At the r2SCAN level, Mn₆InGa₃Al₂ intermetallic (Cm, no. 8) shows an average distance from Ga to its 12 nearest neighbors of 2.743 Å and an average distance from In to its 12 nearest neighbors of 2.780 Å.
According to PBEsol, ordered TiCrAl₀.₅Ga₅.₅ (Fmm2, no. 42) has an average distance from Ga to its 12 nearest neighbors of 2.764 Å.
At the r2SCAN level, ordered Ti₄Al₂.₅Ga₀.₅ (Immm, no. 71) shows an average distance from Ga to its 12 nearest neighbors of 2.775 Å.
At the r2SCAN level, ordered MgPd₅Al₁.₅Ga₀.₅ (Amm2, no. 38) shows an average distance from Ga to its 12 nearest neighbors of 2.685 Å.
At the r2SCAN level, Zr2Ir2AlGa3 (Cm) shows an average distance from Ga to its 12 nearest neighbors of 2.892 Å and an average distance from Al to its 12 nearest neighbors of 2.886 Å.
According to PBEsol, MgCd₇Ga intermetallic (Fmm2, no. 42) has an average distance from Ga to its 12 nearest neighbors of 3.061 Å.
According to r2SCAN, Zr6AlGa2N3 (C2/m) has an average distance from Ga to its 12 nearest neighbors of 3.093 Å and an average distance from Al to its 12 nearest neighbors of 3.096 Å.